Within r²SCAN, Tl2AgRhF6 (Fm-3m) is found to have an occupation n_6s per Tl atom of 1.9, a normalized first moment of the occupied Tl 6s projected density of states about the VBM of -3.45 eV, an occupation n_6p per Tl atom of 0.4, a normalized first moment of the occupied Tl 6p projected density of states about the VBM of -4.49 eV, an occupation n_4d per Ag atom of 9.9 and a normalized first moment of the occupied Ag 4d projected density of states about the VBM of -1.37 eV. orthorhombic Ag1 Rh1 S4 Sn1 (Imma) was studied in r²SCAN, where its band gap pressure coefficient equals 11.1 meV/GPa, its computed V(dE_g/dV) equals -0.97 eV, its computed direct-gap volume deformation potential a$_V$ equals -1.39 eV and its hydrostatic bulk modulus equals 87.2 GPa. Within r²SCAN, tetragonal Cu1 Ni6 V2 (P4$_2$/mnm) is found to have a worst-axis resistivity scaling figure of merit ρ$_0$ × λ of 17.7 ×10⁻¹⁶ Ω m². rhombohedral Cu2 Ir7 La1 Y2 (R$\bar{3}$m) was studied in r²SCAN, where its main component V$_{zz}$ of the EFG tensor at Cu equals -5.51 ×10²¹ V/m², its (V$_{xx}$ − V$_{yy}$)/V$_{zz}$ at the Cu site equals 0.00, its magnitude of the Cu quadrupole coupling constant equals 29.3 MHz and its highest Cu NQR frequency equals 14.6 MHz. MgMnB4 (Pbam) was studied in r²SCAN, where its magnitude of the Mn quadrupole coupling constant equals 33.5 MHz and its highest Mn NQR frequency equals 9.82 MHz. orthorhombic Ag1 Ga2 Si1 Sr1 (Imm2) was studied in r²SCAN, where its real relative permittivity (n² − k²) at 633 nm equals 7.2 and its absorptive part ε$_2$ of the complex permittivity for 633 nm light equals 19. orthorhombic Al1 C2 Li1 N4 (Pbcn) was studied in r²SCAN, where its hole mass along the b-axis equals 1.8 mₑ, its hole eff. mass (a direction) equals 2.7 mₑ and its hole effective mass along [001] equals 3.4 mₑ. Within r2SCAN+rVV10, hexagonal Au1 Ce1 Sb1 (P6$_3$/mmc) is found to have a D(E$_F$) with spin-orbit interaction of 0.05 per eV per atom. Within r²SCAN, tetragonal Cu3 Ti8 Zn1 (P4/mmm) is found to have a perceptual lightness L* of 82, a CIE 1976 a* coordinate of -4, a b* of 5 and a C* (CIELAB color) of 6. Within HSE06, orthorhombic Ba4 Co1 Nb1 O8 (Cmmm) is found to have a computed energy band gap of 3.02 eV. Within r²SCAN, tetragonal Co1 Pt6 Rh1 (P4/mmm) is found to have a total magnetic moment per atom of 0.69 μB/atom. CaPt3 (R-3m) was studied in r²SCAN, where its elastic constant C$_{11}$ equals 261 GPa, its elastic constant C$_{12}$ equals 117 GPa, its elastic constant C$_{13}$ equals 109 GPa, its elastic constant C$_{33}$ equals 296 GPa, its elastic constant C$_{44}$ equals 54.0 GPa and its elastic constant C$_{14}$ equals 13.1 GPa. Within r²SCAN, cubic Al28 Ti1 (I$\bar{4}$3m) is found to have a real relative permittivity (n² − k²) at 633 nm of -52 and an absorptive part ε$_2$ of the complex permittivity for 633 nm light of 32. tetragonal Co1 Ir1 Si2 Y1 (I$\bar{4}$m2) was studied in r²SCAN, where its average atomic basin volume of yttrium from Bader analysis equals 14.2 Å³, its average atomic basin volume of cobalt from Bader analysis equals 13.2 Å³, its average atomic basin volume of iridium from Bader analysis equals 23.2 Å³ and its average atomic basin volume of silicon from Bader analysis equals 13.4 Å³. orthorhombic Bi4 La5 Se1 (Immm) was studied in r2SCAN+rVV10, where its atomic volume equals 34.7 Å³ per atom. monoclinic As4 Mo1 Ti1 (Cm) was studied in r²SCAN, where its ratio of absorption cross-section to particle volume for a small sphere suspended in water at wavelengths of 400 to 700 nm equals 7.5 μm²/μm³ and its ratio of absorption cross-section to particle volume for a small sphere suspended in water at wavelengths of 700 to 1350 nm equals 2.4 μm²/μm³.